When a gold dopant on a platinum site in Sn₄Pt₂Mn in R-3m (1-in-8 replacement) is calculated with r2SCAN+rVV10, the density of states within about 0.4 eV of the Fermi level is 0.333 states/eV per atom, the spin polarisation near the Fermi level is 2.51 %, the net spin moment of the cell is 15.53 μB and the largest spin moment on one atom is 4.028 μB. When Al₄YMg in P-3m1 is calculated with HSEsol, the density of states within about 0.4 eV of the Fermi level is 0.388 states/eV per atom. When the (10-10) surface of MgTi2C in P63/mmc (13.3 Å film) is calculated with AM05, the work function is 2.36 eV. When the (110) facet of NpSe in Fm-3m (10.1 Å thick film) is calculated with r²SCAN (remark: doubtful: the cell isn't fully relaxed), the density of states within about 0.2 eV of the Fermi level is 0.540 states/eV per atom, the spin polarisation near the Fermi level is 55.61 % and the largest spin moment on one atom is 3.972 μB. We ran TM on the (110) surface of CrNi5 in P4/mmm (6.9 Å film) (remark: doubtful) and found that its density of states within about 0.2 eV of the Fermi level is 1.425 states/eV per atom, its spin polarisation near the Fermi level is -53.12 % and its largest spin moment on one atom is 2.239 μB. When a freestanding sheet of GaIn₃Se₃S in Pm (1 layer thick) is calculated with r2SCAN+D4 (remark: doubtful), the electron affinity is 4.09 eV. When HfGa2-type Al₂Ti is calculated with r²SCAN, the density of states within about 0.4 eV of the Fermi level is 0.412 states/eV per atom. When the (010) facet of CrLaSe₃ in Pnma (7.9 Å thick film) is calculated with PBEsol, the mean distance to the nearest neighbour is 2.523 Å, the distance between the film's outermost nuclei is 6.577 Å and the shortest distance between two atoms is 2.362 Å. We ran r2SCAN+rVV10 on a selenium dopant on a boron site in Mg₃BN₃ in P6₃/mmc (1-in-8 replacement) and found that its net spin moment of the cell is 1 μB and its largest spin moment on one atom is 0.191 μB. When a neutral hafnium vacancy in IrZr₃Hf₃Sb₂ in P31m (27-atom cell, chemical potentials of the pure elements) is calculated with HSE06 (remark: doubtful: it includes the strain energy of another functional's geometry), the defect formation energy is 3.01 eV. When Al₅Ni₂TaTi₂ in P4/mbm is calculated with PET-OMat-S (machine-learned potential), the volume is 15.0 Å³ per atom. We ran WC on InCu₂Hf in Fm-3m and found that its density of states within about 0.2 eV of the Fermi level is 0.325 states/eV per atom and its mean Fermi velocity is 7.291 10⁵ m/s. When the (10-10) facet of Sn₄CuAuNi₂ in P-3m1 (10.5 Å thick film) is calculated with r²SCAN, the work function is 4.50 eV. We ran PBEsol on a film, in (10-10) orientation, of IrRu₂Sc₃ (parent-cubic {211} orientation, thickness of about 8 Å, with replacement of the outermost iridium by cobalt) and found that its mean distance to the nearest neighbour is 2.587 Å, its height between the outermost atoms is 6.372 Å and its distance from a replaced site to the nearest atom of the rest of the film is 2.378 Å. We ran HSE06 on the (101) facet of AlGaCu in P4/nmm (9.9 Å thick film) and found that its theoretical band gap is 0.00 eV. When a neutral sulfur vacancy (site 7 of 8) in MoNb₂SnS₈ in P3m1 (36-atom host supercell) is calculated with PBEsol, the density of states within about 0.4 eV of the Fermi level is 0.562 states/eV per atom, the net spin moment of the cell is 0.000 μB and the largest spin moment on one atom is 0.000 μB. When SnAlIr₂Fe₁₂ in P2/m is calculated with HSE06, the energy of formation is -0.16 eV per atom. We ran N12 on the (100) surface of Y6SiTe3S2 in C2/m (10.0 Å film) and found that its theoretical band gap is 0.00 eV. When a neutral Ge vacancy (site 4 of 5) in Sn2Ge5C in Pm (32-atom cell) is calculated with r²SCAN, the density of states within about 0.4 eV of the Fermi level is 0.205 states/eV per atom. When the (110) facet of InFe₂Nb in Fm-3m (8.6 Å thick film) is calculated with r²SCAN (remark: doubtful: the reference from which the result counts may be unsound), the surface energy is 1.31 J/m². When a sheet of InSbSe3 in Cmc21 (2 layers) is calculated with GW (G0W0 from PBEsol), the theoretical band gap is 0.79 eV. When bulk InSbSe3 (α, orthorhombic) is measured, the band gap is 1.1 eV. We ran PBEsol on Al₂CoFeMn₂ in P4mm and found that its volume is 11.4 Å³ per atom. We ran OFR2 on the (10-10) facet of Sn₆AuPt₂ in P-31m (17.3 Å thick film) and found that its density of states within about 0.2 eV of the Fermi level is 0.465 states/eV per atom. We ran HSE06 on the (100) facet of AuAgFr₂Cl₆ in I4/mmm (14.5 Å thick film) and found that its electron affinity is 4.80 eV. When the (100) facet of TaAs₂ in I4/mmm (10.2 Å thick film) is calculated with HSE06 (remark: doubtful: it includes the strain energy of another functional's geometry), the surface energy is 1.38 J/m². When a neutral molybdenum vacancy in MoNb₃N₄ in P-6m2 (32-atom host supercell) is calculated with TM, the density of states within about 0.4 eV of the Fermi level is 0.307 states/eV per atom. We ran MACE-MPA-0 (machine-learned potential) on an aluminum dopant on a gallium site (site 2 of 5) in Ga₅Rh₃ in P-1 (1-in-20 replacement) and found that its substitution energy is -0.50 eV. We ran LDA on the (101) facet of Al₂Cu₄Y in I4/mmm (11.9 Å thick film) (remark: doubtful: it includes the strain energy of another functional's geometry) and found that its surface energy is 1.69 J/m². We ran HSE06 on the (001) facet of Pt₂IrMo₃ in P2/m (13.3 Å thick film) (remark: doubtful: it includes the strain energy of another functional's geometry) and found that its surface energy is 2.61 J/m². We ran vdW-DF3-opt1 on the (100) facet of Pt₂Mo in Immm (9.6 Å thick film) and found that its density of states within about 0.2 eV of the Fermi level is 0.650 states/eV per atom. We ran GAM on a neutral Sc vacancy (14-fold site) in Sc3Rh7P4 in C2/m (28-atom cell, from the pure elements) (remark: doubtful: it includes the strain energy of another functional's geometry) and found that its defect formation energy is 3.04 eV. When rock-salt ZrC is calculated with optB88-vdW, the density of states within about 0.4 eV of the Fermi level is 0.165 states/eV per atom.